DFT results

amorphous SiO$_{2}$ with 4.1 OH/nm², RuO4 adsorbed on a full inhibitor layer of HCOOH (bound by HCOOH + OH* → CHO2* + H2O; 4.1 per nm²), 1.45 nm² cell by transition-state theory on ωB97M-V//r2SCAN+rVV10 (remark: not checked against measurements; one patch of a glass that a learned potential made; the slab has a lower form; with estimated vibrations) → molecular desorption activation energy from the local Arrhenius slope at 250 °C 0.57 eV, log10 of the rate coefficient for molecular desorption in s⁻¹ at 150 °C 8.6, log10 of the rate coefficient for molecular desorption in s⁻¹ at 250 °C 9.9, log10 of the rate coefficient for molecular desorption in s⁻¹ at 350 °C 10.8